Calculations on tellurium substituting for tantalum in M-type LuO4Ta (1 of 4 replaced) with DFT (r2SCAN) (remark: doubtful) yield a calculated widest gap near the Fermi level of 1.896 eV. In experiments on undoped O4Pb3 (red lead, P42/mbc), the band gap is 2.14 eV. Calculations on iron substituting for lead (site 2 of 2) in O4Pb3 (Pbam, no. 55) (1 of 12 replaced) with hybrid DFT (HSE06) yield a calculated widest gap near the Fermi level of 1.586 eV, a calculated gap between filled and empty levels of 1.586 eV, a net spin moment of the cell of 4 μB and a largest spin moment on one atom of 3.438 μB. With r²SCAN+SOC, we obtain for cadmium substituting for ruthenium in RuSn2 (I4/mcm, no. 140) (1 of 8 replaced) a density of states within about 0.4 eV of the Fermi level of 0.474 states/eV per atom. Calculations on Cu2NiSn4 (C2/m, no. 12) with SOGGA11 yield a calculated band gap of 0.00 eV. With r²SCAN+rVV10, we obtain for a neutral platinum-on-boron antisite in BNi2Pt (Cmcm, no. 63) (24-atom cell, μi = μi(pure element)) a defect formation energy of 3.93 eV. Calculations on a Ga2Y3Zn(110) slab (P4/mmm, no. 123) (5.0 Å thick film) with DFT (r2SCAN) (remark: doubtful) yield a density of states within about 0.2 eV of the Fermi level of 0.950 states/eV per atom. Calculations on the (11-20) surface of CuGaTe2 (P3m1) (4.2 Å film) with PET-OMat-S (machine-learned potential) yield a surface energy of 0.20 J/m². Calculations on Cu2P3Zr2 (P-1, no. 2) with DFT (r2SCAN) yield a density of states within about 0.4 eV of the Fermi level of 0.342 states/eV per atom. Calculations on Al2AsInP2 (Imm2, no. 44) with DFT (r2SCAN) yield a bulk modulus of 78 GPa. With hybrid DFT (HSE06), we obtain for germanium substituting for gallium (site 2 of 3) in AlAs2Ga3Sb2 (P1, no. 1) (1 of 12 replaced) (remark: doubtful: it includes the strain energy of another functional's geometry) a substitution energy of 1.23 eV. Calculations on silicon substituting for oxygen (4-fold site) in post-perovskite GeMgO3 (1 of 30 replaced) with DFT (PBEsol) yield a substitution energy of 7.94 eV. Calculations on BaBiSbB2O7 (R3) with MACE-MPA-0+D3(BJ) (machine-learned potential) yield a volume of 14.3 Å³ per atom. With DFT (PBEsol), we obtain for Ga2HgSe2 (C2/m, no. 12) a shear modulus (Hill average) of 11.08 GPa, a Young's modulus (Hill average) of 28.29 GPa, a Poisson's ratio (Hill average) of 0.276, a longitudinal speed of sound in a polycrystal of 2.388 km/s, a transverse speed of sound in a polycrystal of 1.327 km/s and an elastic Debye temperature of 148.0 K. Calculations on silicon substituting for arsenic in AsCuZn (Cmc21, no. 36) (1 of 8 replaced) with DFT (r2SCAN) yield a density of states within about 0.4 eV of the Fermi level of 0.105 states/eV per atom. With DFT (r2SCAN), we obtain for Ca6CuGa6PdSn4 (P-62m, no. 189) an energy of formation of -0.55 eV per atom. With OFR2, we obtain for BaPPd (P213, no. 198) a density of states within about 0.4 eV of the Fermi level of 0.434 states/eV per atom. With optB88-vdW, we obtain for a neutral vacant aluminum site (site 1 of 2) in Al3Pd (Pnma, no. 62) (cell size N_atoms = 32) a density of states within about 0.4 eV of the Fermi level of 0.298 states/eV per atom. Calculations on an Ac2H4S2Sr(100) slab (I4/mmm, no. 139) (6.2 Å thick film) with HSEsol yield an ionization potential of 4.08 eV. Calculations on Cu3Ga3Pd (P63/m, no. 176) with PET-OMAD-S (machine-learned potential) yield a shear modulus (Hill average) of 34.64 GPa, a Young's modulus (Hill average) of 94.58 GPa, an elastic constant C11 of 143.2 GPa, an elastic constant C12 of 90.28 GPa, an elastic constant C13 of 102.3 GPa and an elastic constant C33 of 192.8 GPa. With rev-vdW-DF2, we obtain for arsenic substituting for selenium (site 2 of 5) in S3Se5Sn4 (P3m1, no. 156) (1 of 15 replaced) (remark: doubtful: the moment doesn't fit the electron count, so bands are partly filled on this k-mesh) a net spin moment of the cell of 0.750 μB and a largest spin moment on one atom of 0.112 μB. With DFT (PBEsol), we obtain for CuFeZr3 (C2/m, no. 12) an elastic Debye temperature of 232.7 K. Calculations on a Sc6SiTe5(010) slab (C2/m, no. 12) (12.2 Å thick film) with DFT (r2SCAN) yield a density of states within about 0.2 eV of the Fermi level of 0.667 states/eV per atom. Calculations on an Ag2BaGeS4(010) slab (I222, no. 23) (10.3 Å thick film) with mTASK yield an ionization potential of 5.30 eV. With DFT (r2SCAN), we obtain for scandium substituting for hafnium in cubic HfO7V2 (Pa-3, no. 205) (1 of 4 replaced) (remark: doubtful) a substitution energy of 3.17 eV.